Simulation summary

Calculations on 119Sn Mössbauer spectroscopy of orthorhombic Sn2Te3 (Pnma, no. 62) with r2SCAN+rVV10 yield an average Mössbauer isomer shift (IS) referenced to CaSnO3 or SnO2 of 2.95 mm/s. With r²SCAN, we obtain for 119Sn Mössbauer spectroscopy of tetragonal Sn12La3Ca (P4/mmm, no. 123) an average Mössbauer isomer shift (IS) referenced to CaSnO3 or SnO2 of 2.50 mm/s. Calculations on 119Sn Mössbauer spectroscopy of orthorhombic Sn3Cu2Sr2 (Cmcm, no. 63) with r²SCAN yield an average Mössbauer isomer shift (IS) referenced to CaSnO3 or SnO2 of 1.96 mm/s. Calculations on 119Sn Mössbauer spectroscopy of tetragonal Sn4GaIn15 (P4/mmm, no. 123) with r²SCAN yield an average Mössbauer isomer shift (IS) referenced to CaSnO3 or SnO2 of 2.83 mm/s. With r²SCAN, we obtain for 119Sn Mössbauer spectroscopy of monoclinic Sn3Mo4Ti2C3 (C2/c, no. 15) an average Mössbauer isomer shift (IS) referenced to CaSnO3 or SnO2 of 1.94 mm/s. With r²SCAN, we obtain for 119Sn Mössbauer spectroscopy of monoclinic Sn3Pd4Ca4 (C2/c, no. 15) an average Mössbauer isomer shift (IS) referenced to CaSnO3 or SnO2 of 1.73 mm/s. Calculations on 119Sn Mössbauer spectroscopy of tetragonal Sn4GaCu3Sr2 (P-4m2, no. 115) with r²SCAN yield an average Mössbauer isomer shift (IS) referenced to CaSnO3 or SnO2 of 1.93 mm/s. Calculations on 119Sn Mössbauer spectroscopy of tetragonal Sn4AuRh3La2 (P-4m2, no. 115) with r²SCAN yield an average Mössbauer isomer shift (IS) referenced to CaSnO3 or SnO2 of 1.68 mm/s. With r2SCAN+rVV10, we obtain for the 119Sn Mössbauer spectrum of C12H21ClO3Sn2 (P-1) an average Mössbauer isomer shift (IS) referenced to CaSnO3 or SnO2 of 1.29 mm/s. Calculations on 119Sn Mössbauer spectroscopy of tetragonal Sn3PtCa (I4mm, no. 107) with r²SCAN yield an average Mössbauer isomer shift (IS) referenced to CaSnO3 or SnO2 of 2.11 mm/s. Calculations on 119Sn Mössbauer spectroscopy of tetragonal Sn2ZnTm (P4/nmm, no. 129) with r²SCAN yield an average Mössbauer isomer shift (IS) referenced to CaSnO3 or SnO2 of 2.12 mm/s. Calculations on 119Sn Mössbauer spectroscopy of tetragonal Sn3Ni12Sb (P4/mmm, no. 123) with r²SCAN yield an average Mössbauer isomer shift (IS) referenced to CaSnO3 or SnO2 of 1.40 mm/s. With r²SCAN, we obtain for 119Sn Mössbauer spectroscopy of monoclinic Sn4Ga2Ca3 (C2/m, no. 12) an average Mössbauer isomer shift (IS) referenced to CaSnO3 or SnO2 of 2.15 mm/s. Calculations on 119Sn Mössbauer spectroscopy of orthorhombic Sn2AgLa (Cmcm, no. 63) with r²SCAN yield an average Mössbauer isomer shift (IS) referenced to CaSnO3 or SnO2 of 1.98 mm/s. Calculations on 119Sn Mössbauer spectroscopy of tetragonal Sn3InPd4Ca2 (P-4m2, no. 115) with r²SCAN yield an average Mössbauer isomer shift (IS) referenced to CaSnO3 or SnO2 of 1.79 mm/s. Calculations on 119Sn Mössbauer spectroscopy of rhombohedral Sn4Ti6Y (R-3m, no. 166) with r²SCAN yield an average Mössbauer isomer shift (IS) referenced to CaSnO3 or SnO2 of 1.70 mm/s. With r²SCAN, we obtain for 119Sn Mössbauer spectroscopy of orthorhombic Sn5Ga (Cmmm, no. 65) an average Mössbauer isomer shift (IS) referenced to CaSnO3 or SnO2 of 2.87 mm/s. Calculations on 119Sn Mössbauer spectroscopy of tetragonal Sn4Pt3RhBa2 (P-4m2, no. 115) with r²SCAN yield an average Mössbauer isomer shift (IS) referenced to CaSnO3 or SnO2 of 1.80 mm/s. Calculations on 119Sn Mössbauer spectroscopy of trigonal SnP3O9 (P312, no. 149) with r²SCAN yield an average Mössbauer isomer shift (IS) referenced to CaSnO3 or SnO2 of 2.18 mm/s. Calculations on 119Sn Mössbauer spectroscopy of orthorhombic Sn8ZnLa4 (Pmm2, no. 25) with r²SCAN yield an average Mössbauer isomer shift (IS) referenced to CaSnO3 or SnO2 of 2.17 mm/s. Calculations on 119Sn Mössbauer spectroscopy of tetragonal Sn12MgCa3 (P4/mmm, no. 123) with r²SCAN yield an average Mössbauer isomer shift (IS) referenced to CaSnO3 or SnO2 of 2.63 mm/s. Calculations on 119Sn Mössbauer spectroscopy of monoclinic Sn4Ag2Ba3 (C2/m, no. 12) with r²SCAN yield an average Mössbauer isomer shift (IS) referenced to CaSnO3 or SnO2 of 1.98 mm/s. Calculations on the 119Sn Mössbauer spectrum of Sn2Bi (Fmmm) with r2SCAN+rVV10 yield an average Mössbauer isomer shift (IS) referenced to CaSnO3 or SnO2 of 2.65 mm/s. Calculations on 119Sn Mössbauer spectroscopy of monoclinic Sn2AuAg (P21/m, no. 11) with r²SCAN yield an average Mössbauer isomer shift (IS) referenced to CaSnO3 or SnO2 of 2.56 mm/s.